First-principles data

transition-state theory on rev-vdW-DF2//r²SCAN+rVV10 (no better than guessing on published processes) predicts that the initial uptake of MoCl5 with no inhibitor on clean Mo(110) vs. amorphous TiO<sub>2</sub> with 4.1 OH/nm² (precursor at 10 Pa) (remark: this method missed its lab check on sticking probabilities; first steps on ideal surfaces, not a film's selectivity; one patch of a glass that a learned potential made; this approach missed its lab check on selectivity; uptake on Mo(110) may be too high) has an orders of magnitude by which uptake on Mo(110) is faster than on TiO<sub>2</sub> at 250 °C of 0.3.